rev-vdW-DF2 run on dissociation step *Ru(CH₂CHCHCH₂)(CO) → *Ru(CO) + *CH₂CHCHCH₂ on the (0001) facet of Ru (remark: this method puts whole depositions too far uphill) finished: reaction energy with each species adsorbed separately = 0.16 eV
transition-state theory with Eckart tunneling on ωB97M-V//ωB97X-D3(BJ) run on gas-phase protolysis Rh(cod)Cp + N2H4 → Rh(NH2NH)(cod) + CpH, cod: 1,5-cyclooctadiene (remark: this method missed its lab check on rates) finished: base-10 logarithm of the limiting high-pressure rate constant k∞ in cm³ molecule⁻¹ s⁻¹ at 100 °C = -34.3, base-10 logarithm of the limiting high-pressure rate constant k∞ in cm³ molecule⁻¹ s⁻¹ at 200 °C = -30.2, base-10 logarithm of the limiting high-pressure rate constant k∞ in cm³ molecule⁻¹ s⁻¹ at 300 °C = -27.5, base-10 logarithm of the limiting high-pressure rate constant k∞ in cm³ molecule⁻¹ s⁻¹ at 400 °C = -25.6
rev-vdW-DF2 run on Ta(CH₃)₂Cl₂* → Ta(CH₃)₂Cl* + Cl* on the Al-terminated Al₃Ta(110) surface (remark: this method missed its lab check) finished: forward activation barrier from the adsorbed reactant = 0.53 eV
rev-vdW-DF2//r2SCAN+rVV10 run on SiMe3(NMe2) adsorbed on bare rutile SnO2(110), coverage 0.78 per nm², reacted: its Si on 1 O, rearranged, and in the adsorbate 1 Si-C bond opened and 1 C-N bond formed (remark: not checked against measurements; electrons probably enter the slab's conduction band, so it's sensitive to the cell and method; depends on the slab's thickness; other products may be lower) finished: reactive adsorption energy E_ads vs. gas-phase adsorbate (more negative = stronger binding) = -3.04 eV
harmonic transition-state theory on r2SCAN+rVV10//rev-vdW-DF2 run on CCN* → C2* + N* on the Si-terminated TaSi₂(10-12) surface (remark: the same calculation in rev-vdW-DF2 missed its lab check on barriers; the surface itself rearranges) finished: lg(k_fwd/s⁻¹) at 200 °C = -0.7, lg(k_fwd/s⁻¹) at 300 °C = 1.6, lg(k_fwd/s⁻¹) at 400 °C = 3.3, log₁₀(k_−1/s⁻¹), reverse step, per site with θ = 1 for each reacting adsorbate, T = 300 °C = 0.0
ωB97X-D3(BJ) run on gaseous BMe(NEt2)⁻, singlet, anion of: (diethylamido)(methyl)boron (remark: more diffuse functions might bind the anion more; the ion is at best metastable) finished: ZPVE = 4.843 eV
harmonic transition-state theory on optB88-vdW//rev-vdW-DF2 run on the reaction CH2C(CH2)NH* → CH2C(CH2)N* + H* on Si-terminated NiSi2(111) (remark: the same calculation in rev-vdW-DF2 missed its lab check on barriers) finished: lg(k_fwd/s⁻¹) at 200 °C = 0.3, lg(k_fwd/s⁻¹) at 300 °C = 2.5, lg(k_fwd/s⁻¹) at 400 °C = 4.1, log₁₀(k_−1/s⁻¹), reverse step, per site with θ = 1 for each reacting adsorbate, T = 300 °C = 4.2
r2SCAN (VASP) run on cubic Ge (germanium) (space group Fd-3m), Hf on Ge's site at the intrinsic stacking fault on (111), net charge 0 e finished: Bader charge of Hf at the site nearest the fault plane = 1.5 e, distance from Hf on the site closest to the fault plane to its nearest Ge neighbor = 2.602 Å, Hf off-site displacement (site nearest the fault plane) = 0.02 Å, Q_Bader(Hf), far from the fault = 1.5 e, shortest Hf–Ge bond length far from the fault = 2.603 Å, off-center displacement of Hf far from the fault = 0.01 Å
ωB97X-D3(BJ) run on gaseous B(CH2tBu)Cl2⁺, doublet, cation of: dichloro(neopentyl)borane finished: ZPVE = 4.215 eV
scalar-relativistic Hartree-Fock run on isolated neutral He–Br atom pair, lowest state found, head-on (180° c.m. scattering), c.m. energies (remark: not checked against measurements) finished: closest-approach distance at 1000 eV = 0.237 Å, closest-approach distance at 3000 eV = 0.1356 Å
harmonic transition-state theory on RPBE//rev-vdW-DF2 run on *CH₃N(CH₂)CH₂C(CH₂)O + *O → *CH₂N(CH₂)CH₂C(CH₂)O + *OH on Cu(111) finished: log10 k_fwd (s⁻¹ per site, unit coverages) at 200 °C = 10.7, log10 k_fwd (s⁻¹ per site, unit coverages) at 300 °C = 11.3, log10 k_fwd (s⁻¹ per site, unit coverages) at 400 °C = 11.7, log₁₀(k_−1/s⁻¹), reverse step, per site with θ = 1 for each reacting adsorbate, T = 300 °C = 9.6
r2SCAN+rVV10 run on FSG (SiOF) with 7 at.% F (modeled as Si₃₆F₈O₆₈), reaction Si-F + H2 → Si-H + HF of one molecule with one Si-F bond, at one 1.59 Å bond picked for a low transition state, with the attacked Si bonded to F at 1.59, O at 1.61, O at 1.61 and O at 1.61 Å, and the leaving F to 1 Si, before the molecule comes (remark: the glass is a bond-switching model) finished: Bader effective charge of the Si being attacked = 3.27 e, net Bader charge on the departing F = -0.85 e
r2SCAN+rVV10 run on OH-terminated amorphous Al₂O₃ (7.2 OH nm⁻²), surface O atom (bonded to H and Al, and to Ti of the adsorbate; 0.3 Å below the adsorbate-free surface's top heavy atom) beside intact adsorbed TiCl4, at a coverage of 0.90/nm² (remark: one small patch, and a learned potential made the glass; the surface is metastable, as it has a lower form) finished: d(O–H) = 0.97 Å, d(O–Al) = 1.81 Å, interatomic distance of the O-Ti bond (substrate to adsorbate) = 2.12 Å
HSE06 + Boltzmann transport with a constant mean free path run on orthorhombic LuRhIn (space group Pnma), DFT-r2SCAN optimised structure, b0 < a0 < c0 (remark: not checked against measurements) finished: transverse orbital magnetoresistance ratio averaged over three axes for field times mean free path of 100 T nm = 1.9 %, transverse orbital magnetoresistance ratio averaged over three axes for field times mean free path of 1000 T nm = 46 %, orbital Δρ∥/ρ0 averaged over three axes at Bℓ = 100 T·nm = 1.1 %, orbital Δρ∥/ρ0 averaged over three axes at Bℓ = 1000 T·nm = 21 %
scalar-relativistic r2SCAN run on an isolated pair of neutral He and Kr atoms, lowest electronic state found finished: HOMO eigenvalue at an interatomic distance of 2.2 Å = -9.20 eV, HOMO eigenvalue at an interatomic distance of 2.4 Å = -9.40 eV, HOMO eigenvalue at an interatomic distance of 2.6 Å = -9.52 eV, HOMO eigenvalue at an interatomic distance of 2.8 Å = -9.58 eV, HOMO eigenvalue at an interatomic distance of 3 Å = -9.61 eV
ωB97X-D3(BJ) run on transition state of the gas-phase reaction HfCp2Cl2 + SiH(NH2)3 → HfHCp2Cl + SiCl(NH2)3, singlet path; second reactant: a molecular model of a hydride on nitride; surface modeled: silicon nitride finished: magnitude of ν_imag = 77 1/cm, Hirshfeld partial charge summed over the first reactant's atoms = 0.02 e
rev-vdW-DF2//r2SCAN+rVV10 run on atomic H adsorbed on the clean InP(110) surface, surface coverage 0.68 /nm² (remark: the same calculation in r2SCAN+rVV10 missed its lab check) finished: binding energy to the surface (negative if bound) = -2.16 eV, adsorption energy with respect to 1/2 H₂(g) = 0.27 eV
rev-vdW-DF2 run on Al(111) with one Al atom 4.7 Å below the surface replaced by Ta finished: height h of Ta above the top atoms of the bare surface = -4.77 Å, Ta off-centering distance = 0.07 Å, Ta–Al nearest-neighbour distance = 2.82 Å, Bader charge on Ta = -0.56 e, largest shift in a host atom's position = 0.09 Å
HSE06 on r2SCAN+rVV10 geometries run on antipolar orthorhombic (Pbca) ZrO2 with Al on 6.25% of the cation sites and compensating vacancies on 1.56% of the O sites, clamped to the polar phase's (111) plane at +1% biaxial strain, in its own lowest orientation, one quasi-random Zr30Al2O63 cell (remark: not checked against measurements) finished: calculated bandgap energy (counting any defect levels) = 5.20 eV
r²SCAN run on h-BN-like bulk GaN (layers kept flat) with 12.5% of the cations replaced by Ca and 4.17% of the N atoms removed for charge compensation, stress-free, Ga₄₂Ca₆N₄₆ SQS supercell, one configuration (remark: not checked against measurements) finished: relative energy (wurtzite phase = 0) = 346.4 meV per formula unit
ωB97M-V//ωB97X-D3(BJ) run on gas-phase dissociation ZrCl4(py)⁺ → ZrCl3(py)⁺ + Cl, py: pyridine (remark: not checked against measurements) finished: energy change on dissociation at 0 K = 0.84 eV
PBEsol on rescaled r2SCAN geometries run on orthorhombic NiSi (nickel monosilicide) (space group Pnma), free-standing 1.84 nm thick (010) film, thickness of 11 atomic planes finished: density of states at the Fermi level = 0.356 states/(eV atom)
ωB97X-D3(BJ) run on gaseous AlH2Br⁺, doublet, cation of: bromodihydridoaluminium finished: q_Hirshfeld(Al) = 0.79 e, lowest Hirshfeld partial charge on any H atom = -0.04 e, maximum Hirshfeld atomic charge q_max(H) = 0.03 e, q_Hirshfeld(Br) = 0.22 e, net Hirshfeld spin population at the Al site = 0.14, minimum H atomic spin population (Hirshfeld) = 0.02
ωB97M-V//ωB97X-D3(BJ) run on GeF₃(PH₃)⁺ formation from gas-phase GeF₄(PH₃) (e⁻ + GeF₄(PH₃) → GeF₃(PH₃)⁺ + F + 2e⁻) (remark: not checked against measurements) finished: 0 K thermochemical threshold energy = 12.21 eV